{"formula": "As1 Ca1 H1", "sg": "R3m, no. 160", "xc": "PBEsol+D3(BJ)", "V/N [Å3/atom]": 17.4}
{"formula": "Ni4 Sn1 U1", "sg": "F-43m, no. 216", "xc": "hybrid DFT (HSE06)", "electronic density of states near the Fermi level (within about 0.4 eV) [states/eV per atom]": 1.013}
{"formula": "As1 Li1 S1 Se1", "sg": "Pm, no. 6", "xc": "DFT (LDA)", "remark": "doubtful", "R at 589 nm [%]": 46.44, "extinction coefficient k at 589 nm": 2.516}
{"formula": "Ba2 Cu2 La2 S3 Se3", "sg": "P-1, no. 2", "case": "(2,2) superlattice", "xc": "hybrid DFT (HSE06)", "V/N [Å3/atom]": 27.8}
{"formula": "SrCaNi2Sn2Ge4", "sg": "Amm2", "case": "1 + 1 superlattice", "xc": "PET-OMat-S (machine-learned potential)", "B0 [GPa]": 69}
{"formula": "Fe1 Li1 Nb1 Sn1", "sg": "F-43m, no. 216", "xc": "HLE16", "CBM effective mass [m0]": 0.36}
{"formula": "Bi1 Ca2 Cu2 Sb1", "sg": "P-4m2, no. 115", "case": "(2,2) superlattice", "xc": "hybrid DFT (HSE06)", "remark": "doubtful: it includes the strain energy of another functional's geometry", "formation energy from the elements [eV/atom]": -0.66}
{"formula": "Au1 Sc1", "sg": "Pmma, no. 51", "lab value": "Au1 Sc1 (CsCl type, Pm-3m): band gap = 0 eV (a metal, no gap)", "xc": "DFT-PBEsol", "calculated bandgap energy [eV]": 0.00}
{"formula": "C11b Cr2Al", "xc": "PET-OMat-S (machine-learned potential)", "GH [GPa]": 99.71, "Young's modulus (Voigt–Reuss–Hill average) [GPa]": 227.8, "single-crystal elastic constant C11 [GPa]": 220.9, "single-crystal elastic constant C12 [GPa]": 26.77, "single-crystal elastic constant C13 [GPa]": 56.81, "single-crystal elastic constant C33 [GPa]": 237.9}
{"formula": "BaSrFeRuO6", "sg": "F-43m", "case": "1 + 1 superlattice", "xc": "PBEsol+U", "remark": "not the ground state", "electronic density of states near the Fermi level (within about 0.4 eV) [states/eV per atom]": 0.388, "electron spin polarization in an energy window around EF [%]": 35.16, "largest local magnetic moment (spin contribution) [μ_B]": 4.003}
{"formula": "Al2 Co2 Ga1", "sg": "P-3m1, no. 164", "xc": "DFT (r2SCAN)", "formation energy from the elements [eV/atom]": -0.32}
{"formula": "rocksalt PbSe", "lab value": "bulk modulus = 48.5 GPa", "xc": "DFT (r2SCAN)", "B0 [GPa]": 52}
{"formula": "V2CoNiSi2", "sg": "P-3m1", "case": "2 + 2 superlattice", "xc": "hybrid DFT (HSE06)", "calculated bandgap energy [eV]": 0.00}
{"formula": "Au1 Ge1 Si1 Ti1", "sg": "P4/nmm, no. 129", "xc": "MN15-L", "remark": "doubtful", "refractive index at 589 nm": 3.562, "extinction coefficient k at 589 nm": 3.724}
{"formula": "A15 Mo3Ge", "sg": "Pm-3n", "xc": "SevenNet-0 (machine-learned potential)", "V/N [Å3/atom]": 15.3}
{"formula": "Al1 Ga1 N2", "sg": "P3m1, no. 156", "case": "(3,3) superlattice", "xc": "DFT (r2SCAN)", "V/N [Å3/atom]": 10.9}
{"formula": "O1 S1 Te2 U2", "sg": "P2_1/m, no. 11", "case": "(2,2) superlattice", "xc": "DFT (r2SCAN)", "remark": "doubtful: the cell isn't fully relaxed", "magnetic moment [μ_B/atom]": 0.67}
{"formula": "Cd1 S1 Se2", "sg": "C2/m, no. 12", "xc": "revTPSS", "electronic density of states near the Fermi level (within about 0.4 eV) [states/eV per atom]": 0.105}
{"formula": "Al2 Br2 S1 Se1", "sg": "Pm, no. 6", "xc": "PET-OMAD-S+D3(BJ) (machine-learned potential)", "V/N [Å3/atom]": 24.5}
{"formula": "Al1 Ga1 O2 Ti4", "sg": "P-6m2, no. 187", "case": "(1,1) superlattice", "xc": "BEEF-vdW", "formation energy from the elements [eV/atom]": -1.47}
{"formula": "Ge2 Ta3 Ti3", "sg": "R-3, no. 148", "case": "(2,2) superlattice", "xc": "PET-MAD-S 1.6 (machine-learned potential)", "formation energy from the elements [eV/atom]": -0.33}
{"formula": "Au1 Cu1 In1 Zr3", "sg": "Pmma, no. 51", "case": "(2,2) superlattice", "xc": "DFT (r2SCAN)", "calculated bandgap energy [eV]": 0.00}
{"formula": "delafossite CuInO2", "sg": "R-3m", "xc": "DFT-PBEsol", "CBM effective mass [m0]": 0.49}
{"formula": "B1 C1 Ru1", "sg": "P2_1/m, no. 11", "case": "(2,2) superlattice", "xc": "revTPSS", "electronic density of states near the Fermi level (within about 0.4 eV) [states/eV per atom]": 0.416}
{"formula": "Au1 Y2 Zn1", "sg": "Pmma, no. 51", "xc": "DFT (r2SCAN)", "a [angstrom]": 5.040, "lattice parameter b [angstrom]": 3.587, "c [angstrom]": 10.10, "ρ [g/cm³]": 8.005, "average distance from each atom to its closest neighbor [angstrom]": 3.053, "mean bond length at the Au site for 8-fold coordination [angstrom]": 3.092}
{"formula": "Re2AlGaSi2", "sg": "P21/m", "case": "2 + 2 superlattice", "xc": "hybrid DFT (HSE06)", "remark": "doubtful", "CBM effective mass [m0]": 0.48}
{"formula": "C1 Hf1 Si1 Ti1", "sg": "Pm, no. 6", "xc": "SevenNet-l3i5 (machine-learned potential)", "formation energy from the elements [eV/atom]": -0.79}
{"formula": "Ge1 Si1 W1 Zr2", "sg": "Pmc2_1, no. 26", "case": "(2,2) superlattice", "xc": "DFT-PBEsol", "electronic density of states near the Fermi level (within about 0.4 eV) [states/eV per atom]": 0.363}
{"formula": "Al1 Cu1 Hf1 Ni1", "sg": "P-3m1, no. 164", "xc": "hybrid DFT (HSE06)", "calculated bandgap energy [eV]": 0.00}
{"formula": "Ag1 Au1 In6 La2", "sg": "P4mm, no. 99", "case": "(1,1) superlattice", "xc": "PET-OMAD-S (machine-learned potential)", "B0 [GPa]": 63}
{"formula": "gamma-TiAl", "lab value": "TiAl (γ, P4/mmm): shear modulus = 75.7 GPa (298 K), Young's modulus = 185 GPa (298 K)", "xc": "DFT-PBEsol", "electronic density of states near the Fermi level (within about 0.4 eV) [states/eV per atom]": 0.902, "GH [GPa]": 72.18, "Young's modulus (Voigt–Reuss–Hill average) [GPa]": 180.5, "single-crystal elastic constant C11 [GPa]": 207.2, "single-crystal elastic constant C12 [GPa]": 63.69, "single-crystal elastic constant C13 [GPa]": 91.57}
{"formula": "Al1 Hf1 Ti6", "sg": "P-3m1, no. 164", "case": "(2,2) superlattice", "xc": "DFT-PBEsol", "formation energy from the elements [eV/atom]": -0.11}